Calculated properties

At the r2SCAN level, an ordered alloy with Mg on 1 of 16 Ru sites in Ru in P63/mmc (neutral Ru15Mg cell of symmetry P-6m2) (remark: good to about 1 Å³) shows a volume change per Mg atom (from the pure host) of 2.4 Å³.